When Ag2In2Te3Se in C2 is calculated with r2SCAN+rVV10, the nearest neighbours (In–Se) is 2.62 Å, the nearest neighbours (Ag–Se) is 2.64 Å and the nearest neighbours (Ag–Te) is 2.77 Å.

We ran r²SCAN on the (201) monoclinic La5O2NS4 surface in C2/m, monoclinic (terminated by S over O, from the bulk band edges) and found that its ionization potential is 4.99 eV.

We ran r²SCAN on the (011) orthorhombic Ca2PdPtZn surface in Imm2, orthorhombic (terminated by Pd over Ca) and found that its work function is 3.20 eV.

We ran r²SCAN on a neutral Mg vacancy in Mg3BN3 in P4/mmm (site 2h at 0.5 0.5 0.26, Mg-rich) and found that its formation energy is 2.41 eV.

We ran r²SCAN on Fe migration by the interstitial mechanism in SiC in F-43m (3C, charge 0, unpaired electrons: 2) and found that its migration barrier (in all three dimensions) is 2.86 eV.

When a germanium antisite on the mercury site in tetragonal Ag2HgGeS4 in I-42m, tetragonal is calculated with r2SCAN with HSE06 band edges (remark: further charges may be stable), the zero phonon line (hole capture at charge +1) is 0.66 eV, the relaxation energy (hole capture at charge +1) is 0.51 eV, the mean phonon energy (hole capture at charge +1) is 24 meV, the lower bound on the Huang Rhys factor (hole capture at charge +1) is 21.6 and the classical barrier to nonradiative capture (hole capture at charge +1) is 0.01 eV.

We ran r2SCAN with HSE06 band edges on an aluminum atom occupying a zirconium lattice site in tetragonal Ba4Zr3O10 in I4/mmm, tetragonal (4e site at (0, 0, 0.14), most favorable growth conditions for the defect) (remark: further charges may be stable) and found that its formation energy with Fermi level in mid gap is 0.26 eV.

When Sb vacancy in Sr2YSbO6 in P21/c is calculated with HSE06, the transition level above valence band (+3/+2) is 1.04 eV, the transition level below conduction band (+3/+2) is 4.73 eV, the transition level above valence band (+2/+1) is 1.69 eV, the transition level below conduction band (+2/+1) is 4.08 eV, the transition level above valence band (+1/-1) is 1.94 eV and the transition level below conduction band (+1/-1) is 3.84 eV.

We ran HSE06 on the (110) orthorhombic Ba4P2O surface in Cmce, orthorhombic (terminated by a half layer of O over P, from the bulk band edges) and found that its ionization potential is 3.20 eV.

When an interstitial hydrogen atom in orthorhombic ZnSe2O5 in Pbcn, orthorhombic (μ_i fixed by the host's decomposition phases) is calculated with r2SCAN with HSE06 band edges, the formation energy with Fermi level at valence band top (charge +1) is -0.98 eV, the formation energy with Fermi level at valence band top (charge 0) is 1.88 eV and the formation energy with Fermi level at valence band top (charge -1) is 4.38 eV.

When C on O's site next to F on O's site in monoclinic HfO2 in P21/c is calculated with r²SCAN, the metastable transition level above valence band (+4/+3) is 1.79 eV, the metastable transition level above valence band (+3/+2) is 1.74 eV, the metastable transition level above valence band (+2/+1) is 2.26 eV, the metastable transition level above valence band (+1/0) is 1.77 eV and the metastable transition level above valence band (0/-1) is 1.85 eV.

We ran r²SCAN on a neutral vacancy on the calcium sublattice in hexagonal Ca3La3(BO3)5 in P6_3mc, hexagonal (Ca-rich chemical potentials) and found that its formation energy is 9.79 eV.

We ran r2SCAN+rVV10 with HSE06 band edges on a tellurium interstitial in orthorhombic ordered CdTe0.25Se0.75 in Pmm2, orthorhombic (in the growth regime where the defect forms most readily) (remark: further charges may be stable) and found that its formation energy with Fermi level at valence band top (charge +3) is 1.67 eV, its formation energy with Fermi level at valence band top (charge +2) is 1.09 eV, its formation energy with Fermi level at valence band top (charge +1) is 1.68 eV and its formation energy with Fermi level at valence band top (charge 0) is 2.09 eV.

We ran r2SCAN+rVV10 on a random solid solution of Ni0.25Pd0.75Te2 in P-3m1, trigonal and found that its volume is 24.1 Å³/atom.

We ran r²SCAN on the (101) surface of SrCu2(SeO3)2Cl2 in P21 (ending in Cl over CuCl, SeO and SrO, from the bulk band edges) and found that its electron affinity is 5.88 eV.

When the (001) orthorhombic SrAg2 surface in Imma, orthorhombic (terminated by 2 Ag over Sr) is calculated with r²SCAN, the outer atoms move out from slab middle (Ag) is -0.07 Å.

When a nitrogen atom occupying a selenium lattice site in trigonal AgScSe2 in P-3m1, trigonal (in the growth regime where the defect forms most readily) is calculated with r2SCAN with HSE06 band edges, the formation energy with Fermi level in mid gap is 1.79 eV.

When P on Si's site next to a vacancy of Si in ZrSiO4 in I41/amd is calculated with r²SCAN (remark: P_Si–v_Si can rearrange into a lower defect), the transition level above valence band (0/-3) is 1.72 eV.

When the (110) cubic Ba3Ta4O12 surface in Im-3m, cubic (terminated by a half layer of Ba2Ta2O2 over 4 O) is calculated with r²SCAN, the tensile surface stress averaged over directions is -1.4 N/m.

We ran r2SCAN+rVV10 with HSE06 band edges on a selenium interstitial in tetragonal Cu2MoSe4 in P-42m, tetragonal and found that its transition level above valence band (+1/0) is 0.42 eV and its transition level below conduction band (+1/0) is 0.93 eV.

We ran r²SCAN on the (100) monoclinic Ti3WB4 surface in Pm, monoclinic (terminated by TiB over B) and found that its work function is 3.80 eV.

We ran r²SCAN on the (10-10) trigonal Y6MnSi2S14 surface in P3, trigonal (terminated by a half layer of Mn over S, from the bulk band edges) and found that its ionization potential is 4.83 eV.

When diffusion of the F_O-V_O complex in MgO (q = +1) is calculated with HSE06 (remark: At the highest saddle the closed shell isn't the lowest electronic state; this method missed its lab check), the migration barrier (in all three dimensions) is 4.34 eV.

We ran r2SCAN+U on the (001) Ag2NiGaF7 weberite surface (terminated by F over 2 F, from the bulk band edges) and found that its electron affinity is 4.75 eV.

We ran r2SCAN with HSE06 band edges on Ga vacancy in SrLaGaO4 in I4mm and found that its transition level above valence band (-2/-3) is 1.92 eV and its transition level below conduction band (-2/-3) is 2.87 eV.

We ran r2SCAN with HSE06 band edges on an oxygen interstitial in monoclinic AlNbO4 (remark: further charges may be stable) and found that its zero phonon line (hole capture at charge -2) is 2.88 eV, its relaxation energy (hole capture at charge -2) is 1.29 eV, its mean phonon energy (hole capture at charge -2) is 49 meV, its lower bound on the Huang Rhys factor (hole capture at charge -2) is 26.2, its classical barrier to nonradiative capture (hole capture at charge -2) is 0.49 eV and its emission peak if radiative (hole capture at charge -2) is 1.59 eV.

When a cobalt atom occupying a tantalum lattice site in monoclinic LaTaO4 (in the growth regime where the defect forms most readily) is calculated with r2SCAN with HSE06 band edges, the formation energy with Fermi level at valence band top (charge -3) is 9.05 eV and the formation energy with Fermi level at valence band top (charge -4) is 13.93 eV.

When the (101) tetragonal BaMn2Bi2 surface in I4/mmm, tetragonal (terminated by Bi over Mn) is calculated with r2SCAN+rVV10, the surface energy is 0.75 J/m2.

When the (11-20) surface of wurtzite MgSe in P63mc (ending in MgSe over MgSe, from the bulk band edges) is calculated with r2SCAN+rVV10, the electron affinity is 3.23 eV.

We ran HSE06 on the (001) monoclinic VP2O7 surface in P2_1, monoclinic (terminated by O (out of PO2) over PO (out of PO2) and O, from the bulk band edges) and found that its electron affinity is 7.53 eV.

When a random alloy of La0.625Y0.375VO4 in I41/amd is calculated with HSE06, the calculated band gap is 4.53 eV.

When the (310) monoclinic Sr2Cu2S3 surface in C2/m, monoclinic (terminated by Cu over Sr, from the bulk band edges) is calculated with r²SCAN, the electron affinity is 2.77 eV.